{"formula": "HfZr2MoC4", "sg": "R3m", "case": "neutral Hf vacancy, 32-atom cell, from the pure elements", "xc": "r2SCAN+SOC", "energy of formation [eV]": 8.00}
{"formula": "Sc3As2Te", "sg": "I4/mmm", "case": "neutral Sc interstitial, 30-atom cell, from the pure elements", "xc": "PET-OMat-S (machine-learned potential)", "energy of formation [eV]": 2.99}
{"formula": "Ta7VC8", "sg": "P-1", "case": "neutral carbon vacancy defect (site 1 of 4), relative to the pure elements, supercell of 32 atoms", "xc": "MACE-MPA-0 (machine-learned potential)", "energy of formation [eV]": 0.32}
{"formula": "FeCoPtNi5", "sg": "P4/mmm", "case": "neutral nickel vacancy defect (next to 4 Fe and 8 Ni), relative to the pure elements, supercell of 32 atoms", "xc": "DFT-PBEsol", "energy of formation [eV]": 1.78}
{"formula": "Pt5Cu", "sg": "Cmmm", "case": "neutral platinum vacancy defect (site 1 of 3), supercell of 36 atoms, under platinum-rich conditions", "xc": "DFT-r2SCAN", "energy of formation [eV]": 1.33}
{"formula": "Y5Sc3As8", "sg": "R-3m", "case": "neutral Y-on-Sc antisite, 32-atom cell, from the pure elements", "xc": "DFT-r2SCAN", "energy of formation [eV]": -0.46}
{"formula": "ScAlNb2O8", "sg": "Cm", "case": "neutral oxygen vacancy defect (site 3 of 8), relative to the pure elements, supercell of 36 atoms", "xc": "DFT-r2SCAN", "energy of formation [eV]": 6.28}
{"formula": "CsRbAg2HfSe4", "sg": "P2", "case": "neutral silver vacancy defect (site 2 of 2), relative to the pure elements, supercell of 36 atoms", "xc": "SevenNet-l3i5+D3(BJ) (machine-learned potential)", "energy of formation [eV]": 0.72}